Simulation summary

Compound, Space group, System, Method, Remark, Result
triclinic TiZrCa2Si2O10, P-1, Si vacancy (VSi), r2SCAN with HSE06 band edges, further charges may be stable, luminescence band width at room temperature for capture of an electron by the defect with charge -3 0.73 eV
YScO3, P63/mmc, "(10-11) surface, ending in half a plane of Y over 2 O", r²SCAN, -, Δz of surface Y (positive away from the slab center) -0.34 Å
orthorhombic dicalcium stannate (Ca2SnO4), Pbam, "N at the O position (NO), Wyckoff site 4g, x = 0.23, y = 0.05, z = 0", HSE06, -, "zero-phonon transition energy for hole capture by the q = -1 defect 2.52 eV; reorganisation energy λ for hole capture by a centre of charge -1 1.14 eV; mean phonon energy ħω for hole capture at q = -1 54 meV; lower limit of the Huang-Rhys parameter for hole capture at q = -1 21.3; classical barrier height E_b for nonradiative h⁺ capture at q = -1 0.42 eV; E_em (radiative h⁺ capture, initial charge -1) 1.38 eV"
tetragonal Np2Se5, P4_2/nmc, "(100)-oriented surface, terminated by Se over Np2Se3", r²SCAN, -, vacuum work function 5.2 eV
Y3Co4B4N3, I4/mmm, "(103) surface, ending in half a plane of Y over Y and Co", r²SCAN, -, vacuum work function 3.0 eV
trigonal Sn2MnSr3O9, P-3m1, "(10-10)-oriented surface, terminated by a half-occupied layer of O over SrMnO, from the bulk band edges", HSE06, -, electron affinity χ 4.4 eV
HfO2, -, "S migration by the interstitial mechanism, monoclinic, charge +2", RPA+ on r2SCAN's orbitals, this method missed its lab check, migration barrier in the (1 0 0) plane 2.58 eV
rhombohedral AlGaP2, R3m, -, r²SCAN, -, atomic volume 20 Å³/atom
tetragonal cuprous aluminum tetrabromide (CuAlBr4), P-42c, "Cu vacancy (VCu), in equilibrium with the competing phases the host would decompose into", r2SCAN+rVV10 with HSE06 band edges, further charges may be stable, defect formation energy with E_F halfway between the VBM and CBM -0.50 eV
cubic Cu3AsS4, P-43m, Sn at infinite dilution, r²SCAN, it replaces As; with a chemical potential of -0.7 eV for the replaced atom, enthalpy of solution from the pure element -2.02 eV
rhombohedral Rb2CdSe2O6, R-3m, Cd self-interstitial (Cd_{i}), r2SCAN with HSE06 band edges, further charges may be stable, transition level (2+/0) above E_v 2.73 eV; transition level (2+/0) below E_c 2.72 eV
rhombohedral NbLi7O6, R3, Ti at the Nb position (TiNb), r2SCAN with HSE06 band edges, "The perfect crystal gains by a distortion that a defect or a carrier set off in another calculation, so it is probably unstable at 0 K, and these numbers are for the undistorted form", "ZPL position for electron capture by a center of charge 0 3.63 eV; lattice reorganization energy λ (e⁻ capture, initial q = 0) 1.31 eV; average phonon energy for electron capture in charge state 0 68 meV; lower bound on the Huang–Rhys factor S for electron capture in charge state 0 19.2; classical ΔE_b for nonradiative electron capture at charge 0 1.02 eV; photoluminescence peak energy for radiative recombination of a conduction-band electron with the defect in charge state 0 2.31 eV"
tetragonal lanthanum orthoniobate (LaNbO4), I4_1/a, vanadium at the Nb position, HSE06, -, transition level (2+/0) above E_v 0.76 eV; transition level (2+/0) below E_c 5.02 eV; acceptor level (0/−) above E_v 3.80 eV; acceptor level (0/−) below E_c 1.97 eV; double acceptor level (−/2−) above E_v 4.34 eV; double acceptor level (−/2−) below E_c 1.44 eV
Ba2MgP2, Cmc21, "neutral Mg vacancy, Mg-rich", r2SCAN+rVV10, -, E_form 3.0 eV
orthorhombic SnZnP14, Pnma, "S at the P position (SP), 8d site (0.14, 0.05, 0.12), growth conditions most favorable to the defect", r2SCAN with HSE06 band edges, -, defect formation energy with E_F halfway between the VBM and CBM 0.97 eV
orthorhombic FeLi2Br4, Cmmm, "(010)-oriented surface, terminated by a half-occupied layer of FeBr2 over Br, from the bulk band edges", r2SCAN+U, -, ionization potential (IP) 6.7 eV